Calculated properties

ZrNb2C3 in P-3m1 | anisotropic Eliashberg theory in r2SCAN | Tc within anisotropic Migdal-Eliashberg theory at the r2SCAN level 12.1 K
Ra2Pt2Ag in Immm | anisotropic Eliashberg theory in r2SCAN | Tc within anisotropic Migdal-Eliashberg theory at the r2SCAN level 0.0 K
SmNi2B2C in I4/mmm | anisotropic Eliashberg theory in r2SCAN | Tc within anisotropic Migdal-Eliashberg theory at the r2SCAN level 2.0 K
Sc3Zr5N8 in R-3m | anisotropic Eliashberg theory in r2SCAN | Tc within anisotropic Migdal-Eliashberg theory at the r2SCAN level 8.0 K
rock-salt ZrN in Fm-3m | anisotropic Eliashberg theory in r2SCAN | Tc within anisotropic Migdal-Eliashberg theory at the r2SCAN level 14.3 K; vs experiment: superconducting temperature 10.7 K (B1, NaCl type)
Zr2Nb4In in P4/nmm | anisotropic Eliashberg theory in r2SCAN | Tc within anisotropic Migdal-Eliashberg theory at the r2SCAN level 11.7 K
Ba6IrPt in R3 | anisotropic Eliashberg theory in r2SCAN | Tc within anisotropic Migdal-Eliashberg theory at the r2SCAN level 0.0 K
Hf2ZrTiN4 in R-3m | anisotropic Eliashberg theory in r2SCAN | Tc within anisotropic Migdal-Eliashberg theory at the r2SCAN level 11.8 K
Mo2TcGe in P42/mmc | anisotropic Eliashberg theory in r2SCAN | Tc within anisotropic Migdal-Eliashberg theory at the r2SCAN level 3.6 K
Ti2InN MAX phase | anisotropic Eliashberg theory in r2SCAN | Tc within anisotropic Migdal-Eliashberg theory at the r2SCAN level 1.9 K; vs experiment: superconducting temperature 7.3 K (Cr2AlC type, polycrystal, resistivity)
HoTaC2 in R-3m | anisotropic Eliashberg theory in r2SCAN | Tc within anisotropic Migdal-Eliashberg theory at the r2SCAN level 0.2 K
B2 LaMg | anisotropic Eliashberg theory in r2SCAN | Tc within anisotropic Migdal-Eliashberg theory at the r2SCAN level 1.8 K
Nb6C5H in C2/m | anisotropic Eliashberg theory in r2SCAN | Tc within anisotropic Migdal-Eliashberg theory at the r2SCAN level 10.4 K
V3MoN4 in P-6m2 | anisotropic Eliashberg theory in r2SCAN | Tc within anisotropic Migdal-Eliashberg theory at the r2SCAN level 0.0 K
Li6SrCa6 in Immm | anisotropic Eliashberg theory in r2SCAN | Tc within anisotropic Migdal-Eliashberg theory at the r2SCAN level 0.0 K
Ti2NbWC4 in P63/mmc | anisotropic Eliashberg theory in r2SCAN | Tc within anisotropic Migdal-Eliashberg theory at the r2SCAN level 4.7 K